| compound | symmetry | system | method | remark | result |
|---|---|---|---|---|---|
| SiH2(NEt2)2 adsorbed on bare Ta(110) | - | coverage 0.81 per nm², reacted: split into SiC8H21N2 (on Ta) and H (on Ta), 1 Si-H bond opened | rev-vdW-DF2 | the same calculation in r2SCAN+rVV10 missed its lab check; other products may be lower | adsorption energy of the reacted state relative to the gas-phase molecule (negative if exothermic) -3.47 eV |
| zinc-blende boron phosphide | - | N interstitial (N<sub>i</sub>), in the q = -1 charge state | r2SCAN | rough, as an atom is too loosely held to be harmonic | radial force constant of the shortest N–B pair 32.7 eV/Å²; radial force constant of the shortest N–P pair 40.7 eV/Å²; bond-stretching force constant between nitrogen and its 2nd closest phosphorus atom 1.2 eV/Å²; bond-stretching force constant between nitrogen and its 2nd closest boron atom 2.8 eV/Å² |
| BAs:Se (F-43m, N_Se = 5.7×10²⁰ cm⁻³, 1.56% of As sites) | - | periodically repeated neutral dopants, lattice constants fixed at the undoped r2SCAN values, no SOC | TASK on r2SCAN geometries | the same calculation in HSE06 missed its lab check | m*<sub>opt</sub> (undoped host, rigid bands, same electron concentration) 0.312 mₑ; bare plasma frequency ω<sub>p</sub> of the pristine host under rigid-band n-type doping to the same carrier density 1.59 eV |
| Ta<sub>4</sub>N<sub>5</sub> | I4/m | Y<sub>i</sub> diffusion | r2SCAN | - | net Bader charge of the Y atom in the transition state 1.87 e; transition-state yttrium magnetic moment 0 Bohr magnetons; defect relaxation volume in the saddle-point configuration 25.0 Å3; minimum Y-N distance at the transition state 2.17 Å |
| HfO<sub>2</sub> in the tetragonal P42/nmc structure with Y replacing 12.5% of the cations, charge-balanced by vacancies on 3.12% of the O sites | - | epitaxial constraint: polar phase (001), biaxial strain +2%, orientation of lowest energy for this phase, 1 SQS, Hf<sub>28</sub>Y<sub>4</sub>O<sub>62</sub> | LDA | not checked against measurements; the tetragonal cell is distorted, and is tetragonal only on average | average ion-clamped dielectric constant ε<sub>∞</sub> 4.91 |
| clean GaP(110) | - | neutral Cd atom on Ga's site, 1.25 nm² cell | RPBE//r2SCAN+rVV10 | r2SCAN+rVV10 missed its lab check | E(top layer) − E(layer 6) -0.47 eV; 6th-to-2nd-layer segregation energy, negative when segregation is favoured -0.27 eV; segregation energy from the 6th to the 3rd atomic layer, negative if favorable -0.04 eV; segregation energy to the 4th atomic layer from the 6th (negative = energetically favored) -0.01 eV |
| aluminum nitride | - | S-Ti pair (S<sub>N</sub>–Ti<sub>Al</sub>), charge 0, spin 1, about C3v symmetry, nucleus: Ti with 4 N at 2.04 to 2.42 Å and 1 S at 2.35 Å, part of the defect and with the most spin | PBEsol on HSE06 geometries | transition-metal guests' couplings missed their lab check; much of the isotropic part may be the PAW potential's error; the orbital term is left out, and may be large | ⁴⁷Ti isotropic hyperfine coupling constant 21.9 MHz |
| amorphous oxide with a metal composition of In:Ga:Zn = 1:3:2 | - | O atom (of those within 4 Å) whose 1s level changes most at an O vacancy (charge +2) | LAK with a full core hole on r2SCAN geometries | such values missed their lab check; a learned potential made the glass; some sites include a lasting rearrangement of the glass | site-averaged oxygen K-edge X-ray absorption onset for the 5 atoms bound to 1 indium and 2 gallium (taken at 0.25 Mb after 1 eV broadening and calibration to the experimental peak of ZnO) 531.98 eV; 6-site average of the K-shell photoabsorption threshold E<sub>th</sub> of O in a coordination environment of 1 In, 2 Ga and 1 Zn (0.25 Mb crossing, 1 eV smearing, calibrated to the experimental ZnO peak position) 532.29 eV; 3-site average of the K-shell photoabsorption threshold E<sub>th</sub> of O in a coordination environment of 1 In, 1 Ga and 1 Zn (0.25 Mb crossing, 1 eV smearing, calibrated to the experimental ZnO peak position) 531.58 eV; 3-site average of the K-shell photoabsorption threshold E<sub>th</sub> of O in a coordination environment of 1 In, 1 Ga and 2 Zn (0.25 Mb crossing, 1 eV smearing, calibrated to the experimental ZnO peak position) 532.19 eV; mean O K-edge centroid energy for 33 sites (528–548 eV window, 1 eV broadening, calibrated against the experimental ZnO peak) 538.51 eV; normalized first moment of the O K-edge XAS over 528–548 eV (1 eV broadening, energy axis aligned to the experimental ZnO peak, lowest of 33 sites) 538.08 eV |
| first transition structure for solution-phase hydrolysis by water of the Si–N linkage of Si(NH<sub>2</sub>)<sub>2</sub>(OH)–NHSiH<sub>3</sub>, a silicon nitride cluster model | - | 1 further explicit water, in pure water, associative path; at this point: Si-O forms and 2 H transfers | ωB97M-V/SMD//B3LYP-D4 | - | Wiberg index of the scissile Si–N bond to the leaving group 0.73; intrinsic atomic orbital partial charge on the central silicon atom 1.75 e; IAO partial charge of the leaving nitrogen atom -1.20 e; Wiberg index for the partially formed Si-O bond 0.30 |
| hydrolysis of the Zn–Se bond in the ZnSe cluster model Zn(OH)(H<sub>2</sub>O)<sub>2</sub>-SeH by H2O in aqueous solution | - | hydrolytic cleavage in neat water with 3 additional explicit waters | LC-ωPBE-D3(BJ)/SMD//B3LYP-D4 | this method missed its lab check; the metal has fewer neighbors than in many solids, so may react far more easily than its film; the metal may hold too few waters; ωB97M-V's barriers on metals are below measured ones | maximum Gibbs energy rise from the reactants or any minimum to a later transition state at 25 °C 53.4 kJ mol⁻¹; log10 of the Eyring rate constant per bond (s⁻¹) in pure water at 25 °C 3.4 |
| gaseous CoF4 | - | name: cobalt tetrafluoride | binary-encounter-Bethe (BEB) theory on G0W0 levels//ωB97X-D3(BJ) | not checked against measurements | ⟨σ<sub>ion</sub> v⟩ for Maxwellian electrons at kT_e = 2 eV 1.7e-17 m³/s; ⟨σ<sub>ion</sub> v⟩ for Maxwellian electrons at kT_e = 3 eV 3.1e-16 m³/s; ⟨σ<sub>ion</sub> v⟩ for Maxwellian electrons at kT_e = 5 eV 3.8e-15 m³/s; ⟨σ<sub>ion</sub> v⟩ for Maxwellian electrons at kT_e = 10 eV 3.1e-14 m³/s |
| ZrSiO<sub>4</sub> in non-crystalline form | - | one H2 molecule, at one cell's bottleneck, in a ring of 3 Zr, 3 Si and 6 O atoms, centred 1.27 Å from the nearest atom of the undisturbed glass, closest contact H to O 1.94 Å, at the transition state | r2SCAN+rVV10 | a learned potential made the glass; bonds of the glass change | net charge of the molecule from Bader analysis -0.03 e; bond length of the molecule 0.746 Å; maximum atomic displacement of the glass 1.32 Å; distortion energy of the glass matrix 1.00 eV; residual E<sub>strain</sub> (gas removed) 0.43 eV |
| 3C-silicon carbide | F-43m | substitutional Ti on the C site (Ti<sub>C</sub>), charge state +2, Ti relaxed off-center, resembling an interstitial–vacancy pair | r2SCAN + T-matrix | not checked against measurements; the defect's scattering is probably a little low; a charged defect's resonance can depend on the cell's size | f<sub>res</sub>,min from the phonon scattering phase shifts, sharp or broad resonance 5.6 THz |
| amorphous oxide with a metal composition of In:Ga:Zn = 10:1:1 | - | O atom (bonded to 3 In and 1 Ga; 3.39 Å from the defect) at an O vacancy holding one H (charge -1; as H on metal; the missing O was bonded to 4 In; nearest metals In at 2.0 Å, In at 2.0 Å, In at 2.5 Å, In at 2.5 Å and Zn at 3.4 Å) | LAK on r2SCAN geometries | such values missed their lab check; a learned potential made the glass; it may ionize in a larger cell; metals trap two of the electrons, and in HSE06 such forms are almost never as stable as charge +1 | NQCC C_Q for ¹⁷O 1.80 MHz |
| a-InZnO (In:Zn = 1:3) | - | O atom (bonded to 1 In and 3 Zn at 2.00 to 2.15 Å), non-defective cell, melt-quench realization 7 | r2SCAN | such values missed their lab check; a learned potential made the glass | NQCC C_Q for ¹⁷O 3.44 MHz; η (EFG) 0.44 |
| gaseous B(OiPr) | - | name: isopropoxoboron | G0W0@ωB97X-D3(BJ)//ωB97X-D3(BJ) | - | binding energy of occupied level 1 counted down from the HOMO, degenerate levels counted once 9.1 eV; binding energy of occupied level 2 counted down from the HOMO, degenerate levels counted once 12.6 eV; binding energy of occupied level 3 counted down from the HOMO, degenerate levels counted once 12.8 eV; binding energy of occupied level 4 counted down from the HOMO, degenerate levels counted once 14.0 eV; binding energy of occupied level 5 counted down from the HOMO, degenerate levels counted once 14.3 eV; binding energy of occupied level 6 counted down from the HOMO, degenerate levels counted once 14.8 eV |
| hydrolysis of the Ga–As bond in the GaAs cluster model Ga(OH)<sub>2</sub>(H<sub>2</sub>O)-AsH<sub>2</sub> by H2O in aqueous solution | - | hydrolytic cleavage in neat water with 3 additional explicit waters | ωB97M-V/SMD//B3LYP-D4 | this method missed its lab check; in ωB97M-V/SMD it lies below a neighboring minimum, so is no barrier from that side; includes the metal's uptake of water; the metal may hold too few waters | Gibbs energy of the Ga–As cleavage transition state (TS2) at 25 °C measured from the reactants at infinite separation 23.6 kJ mol⁻¹ |
| the aqueous reaction H2O2 + Ga(OH)2(OGaCl2(H2O))(H2O) → GaCl2(OOH)(H2O) + Ga(OH)3(H2O) | - | undissociated molecules at 1 mol/L in pure water, no explicit solvent | r2SCAN-D4/SMD//B3LYP-D4 | checked against only a few measurements | change in Gibbs energy on reaction at 25 °C 54.6 kJ mol⁻¹ |
| clean (111) facet of bixbyite-structured In<sub>2</sub>O<sub>3</sub> | - | Cl atom (bonded to 2 In of the surface) of reacted Cl2 (split into Cl (on O) and Cl (on In)), 0.56 nm⁻² coverage | r2SCAN on r2SCAN+rVV10 geometries | other products may be lower | Bader atomic charge q(Cl) in the electronic ground state -0.67 e; Bader charge on core-ionised Cl, counting the hole's positive charge 0.03 e; ΔN<sub>Bader</sub> of the adsorbate (core-hole state minus ground state, overestimates charge transfer) 0.29 |
| am-InGaZnO<sub>4</sub> | - | O atom (of a hydroxyl; neighbours In at 2.10 Å (which has 6 O), In at 2.14 Å (5 O); H at 0.995 Å; 1.0 Å from the defect) at interstitial H (charge +1; as a hydroxyl; nearest metals Zn at 2.6 Å, In at 2.6 Å, Ga at 2.6 Å, In at 2.7 Å and Zn at 2.8 Å) | r2SCAN | not checked against measurements; a learned potential made the glass; includes a lasting rearrangement of the glass; without the cell's charged background, about 0.2 eV higher per unit of positive charge; with the core hole its sign may differ | initial-state O 1s core-level binding energy shift relative to the O average in the defect-free film -0.05 eV; ΔE<sub>B</sub>(O 1s, initial state) with respect to the same site in the defect-free cell 0.51 eV |
| the first transition state in the aqueous cleavage of the Si-O bond of Si(CH3)(OH)2-OSiH3 (a cluster model of a low-k organosilicate) by acetic acid | - | 3 further explicit waters, etchant at 1 mol/L, associative path; at this point: Si-O forms and H transfer | B3LYP-D4/C-PCM | - | distance between the central Si and the leaving O 1.865 Å; imaginary-mode frequency ν<sub>i</sub> (magnitude) 440 cm-1; forming Si–O bond distance 1.908 Å; angle θ between the incipient bond and the bond to the leaving group (LG) 173 degrees |
| reaction Zn(iPr-amd)(C2H5)* → Zn(iPr-amd)* + C2H5* on Cu(111) | - | iPr-amd: N,N'-diisopropylacetamidinate | RPBE//rev-vdW-DF2 | the reactant is unbound in this method, so this means little | E<sub>TS</sub> − E<sub>IS</sub>, with the adsorbed reactant as initial state 0.50 eV |
| TiB2 | P6/mmm | AlB2-type structure, in tension along [0001], other stresses relaxed | r2SCAN | past the first instability in r2SCAN | relative change in volume ΔV/V<sub>0</sub> under 27.5% tensile strain 22.6 %; relative change in volume ΔV/V<sub>0</sub> under 30% tensile strain 24.7 %; relative change in volume ΔV/V<sub>0</sub> under 32.5% tensile strain 26.9 %; relative change in volume ΔV/V<sub>0</sub> under 35% tensile strain 29.1 %; relative change in volume ΔV/V<sub>0</sub> under 37.5% tensile strain 31.1 %; relative change in volume ΔV/V<sub>0</sub> under 40% tensile strain 33.1 % |
| AlAs (F-43m) with Se on 6.25% of the As sites (1.4×10²¹ cm⁻³) | - | periodic array of neutral dopants, at the undoped r2SCAN lattice, no spin-orbit coupling | TASK on r2SCAN geometries | not checked against measurements | number of conduction-band electrons per donor 1 |